Calculations on Sc2V4O9 (No. 13) with HSE06 yield a calculated least direct gap of 2.37 eV.

Calculations on LiY2MnS5 (No. 36) with r2SCAN yield an energy above hull of 38 meV/atom, a cohesive energy of 4.92 eV/atom and a density of 3.80 g/cm³.

With r2SCAN, we obtain for BaSrIn (No. 107) a mean Bader charge (Ba) of 0.88 e, a mean Bader charge (Sr) of 1.00 e and a mean Bader charge (In) of -1.88 e.

Calculations on AgInCl4 (No. 112) with r2SCAN+rVV10 yield an electron mass (in the ab plane) of 0.48 m_e and an electron mass (along c) of 0.50 m_e.

With r2SCAN, we obtain for HfRuPtGa (No. 119) a mean Bader basin volume (Hf) of 11.9 Å³, a mean Bader basin volume (Ru) of 17.9 Å³, a mean Bader basin volume (Pt) of 20.4 Å³ and a mean Bader basin volume (Ga) of 12.6 Å³.

With r2SCAN, we obtain for Ca3LaSn12 (No. 123) a states at Fermi level with spin-orbit coupling of 0.41 per eV per atom.

Calculations on AlI2Cl (No. 8) with r2SCAN+rVV10 yield a nearest neighbours (Al–Cl) of 2.10 Å and a nearest neighbours (Al–I) of 2.47 Å.

Calculations on NiRuZnGa (No. 216) with r2SCAN yield a bulk modulus of 197 GPa.

With r2SCAN+rVV10, we obtain for RuMo2Te4 (No. 1) a mean Bader charge (Ru) of -0.11 e, a mean Bader charge (Mo) of 0.68 e and a mean Bader charge (Te) of -0.31 e.

Calculations on Co2Ga3 (No. 164) with r2SCAN yield a bulk modulus of 141 GPa.

With r2SCAN, we obtain for SrMg5In7 (No. 44) a plasma frequency of 5.12 eV, a rms Fermi velocity of 8.49 ×10⁵ m/s, a resistivity times mean free path of 16.7 ×10⁻¹⁶ Ω m², a lowest plasma frequency of 4.92 eV, a highest plasma frequency of 5.35 eV and a resistivity times mean free path along best axis of 15.3 ×10⁻¹⁶ Ω m².

Calculations on C16H8F6 (No. 15) with r2SCAN+rVV10 yield an energy above hull of 319 meV/atom, a cohesive energy of 5.29 eV/atom and a density of 1.71 g/cm³.

With r2SCAN shifted to the HSE06 gap, we obtain for Ra2SrUO6 (No. 14) a refractive index at long wavelengths of 1.94, an electronic permittivity of 3.75, a refractive index at 589 nm of 1.97, a birefringence at long wavelengths of 0.010, a birefringence at 589 nm of 0.011 and a Abbe number of 37.

Calculations on Sr2La4Bi3O2 (No. 139) with r2SCAN+rVV10 yield a plasma frequency of 2.40 eV, a rms Fermi velocity of 4.63 ×10⁵ m/s, a resistivity times mean free path of 44.2 ×10⁻¹⁶ Ω m², a lowest plasma frequency of 0.35 eV, a highest plasma frequency of 2.93 eV and a resistivity times mean free path along best axis of 29.6 ×10⁻¹⁶ Ω m².

With r2SCAN, we obtain for dicalcium diphosphate (Ca2P2O7) (No. 12) a field gradient Vzz (Ca) of 2.78 ×10²¹ V/m², a field gradient's asymmetry (Ca) of 0.25, a quadrupole coupling size (Ca) of 2.74 MHz, a highest NQR line (Ca) of 0.584 MHz, a field gradient Vzz (P) of 6.83 ×10²¹ V/m² and a field gradient's asymmetry (P) of 0.08.

With r2SCAN, we obtain for Hf2PtP (No. 11) a mean Bader basin volume (Hf) of 13.6 Å³, a mean Bader basin volume (Pt) of 24.4 Å³ and a mean Bader basin volume (P) of 19.6 Å³.